We ran HSE06 ΔSCF on r²SCAN+rVV10 geometries on a C atom (in C4H9AlO; bonded to 3 H and C; one of 2 alike) of the adsorbed product of the step O-AlMe(OiPr)* + H → O-Al(OiPr)(CH2)* + H2 (earlier: AlMe2(OiPr) monomer binds at O-H and loses Me as CH4) on α-cristobalite SiO2(101) with 4.9 single silanols per nm² (coverage 0.61 per nm²) (remark: not checked against measurements; the product may have lower forms) and found that its shift in carbon 1s binding energy from that of carbon bonded to 3 H and one C in gaseous dimethylaluminium isopropoxide is -0.39 eV. When a C atom (in C7H9; bonded to 3 C, and to Ru of the surface) of the adsorbed product of the step Ru(EtCp)2 → Ru(EtCp)* + EtCp* on Ru(0001)-(2×2) with 0.25 ML of O in hcp sites (surface concentration Γ = 0.99 nm⁻²) is calculated with RPBE ΔSCF on r²SCAN+rVV10 geometries (remark: not checked against measurements; the product may have lower forms), the core-level C 1s binding-energy shift (relative to C bonded to 3 C and Ru in gaseous Ru(EtCp)2, after adding the adsorbate-free surface's work function) is -0.54 eV.